r2SCAN run on Nb4CN3 (Cmmm, #65) finished: heat of formation = -1.1 eV atom⁻¹
SOGGA11 run on Pd3RuGe4 (Pm, #6) (remark: doubtful: it includes the strain energy of another functional's geometry) finished: heat of formation = -0.5 eV atom⁻¹
r2SCAN run on Ga4Ca3Si2 (C2/m, #12) finished: heat of formation = -0.6 eV atom⁻¹
PBEsol run on NaBiPb2O6 (P4mm) finished: heat of formation = -1.0 eV atom⁻¹
vdW-DF2 run on rock salt tin(II) sulfide (Fm-3m, #225) finished: heat of formation = -0.6 eV atom⁻¹; vs experimental value: SnS (Pnma): formation enthalpy -100 kJ/mol, or -0.518 eV/atom (298 K)
rSCAN run on VZr2Hf3N6 (P3m1, #156) (remark: doubtful: it includes the strain energy of another functional's geometry) finished: heat of formation = -1.8 eV atom⁻¹
PET-OMat-S (machine-learned potential) run on Au5PtPdFe (Pmm2, #25) (remark: not the ground state) finished: heat of formation = 0.0 eV atom⁻¹
PET-OMAD-S (machine-learned potential) run on Zn2Rh3Sb (P-3m1, #164) finished: heat of formation = -0.4 eV atom⁻¹
PBEsol run on InGaFe (Pmmm, #47) finished: heat of formation = 0.0 eV atom⁻¹
PBEsol run on IrFe4Ti5 (P4/mmm, #123) finished: heat of formation = -0.5 eV atom⁻¹
N12 run on BaSrTl4S4 (P2/m) (remark: doubtful: it includes the strain energy of another functional's geometry) finished: heat of formation = -0.9 eV atom⁻¹
RPA@r²SCAN run on AlAgNiHf (F-43m, #216) finished: heat of formation = -0.1 eV atom⁻¹
r2SCAN run on AlPdGd (P-62m, #189) finished: heat of formation = -0.9 eV atom⁻¹
MACE-MPA-0 (machine-learned potential) run on Ga3HgIr4 (P4/mmm, #123) finished: heat of formation = -0.1 eV atom⁻¹
MACE-MPA-0 (machine-learned potential) run on FeNi2Ga (P4/mmm) finished: heat of formation = -0.2 eV atom⁻¹
HSE06+D3(BJ) run on Nb2WS4Se2 (P-6m2, #187) (remark: doubtful: it includes the strain energy of another functional's geometry) finished: heat of formation = -1.0 eV atom⁻¹